[r2SCAN] Sr4Zn (space group Cmcm): shear modulus = 7 GPa, Young's modulus = 18 GPa
[r2SCAN] monoclinic CuIn₂Se₃I (space group Cm, monoclinic): shear modulus = 16 GPa, Young's modulus = 42 GPa
[r2SCAN] tetragonal Mg₄CdS₅ (space group I4̄m2, tetragonal): shear modulus = 20 GPa, Young's modulus = 54 GPa
[r2SCAN+rVV10] cubic AuBi₂ (space group Pa3̄, cubic): shear modulus = 20 GPa, Young's modulus = 54 GPa
[r2SCAN] CaCu5-type GdFe₅ (space group P6/mmm, hexagonal): shear modulus = 63 GPa, Young's modulus = 160 GPa
[r2SCAN+rVV10] trigonal Ca₂Al₂S₅ (space group P3̄m1, trigonal): shear modulus = 24 GPa, Young's modulus = 61 GPa
[r2SCAN+rVV10] tetragonal Tb₂MgNi₂ (space group P4/mbm, tetragonal): shear modulus = 29 GPa, Young's modulus = 76 GPa
[r2SCAN] triclinic CaZrGeO₅ (space group P1̄, triclinic): shear modulus = 59 GPa, Young's modulus = 150 GPa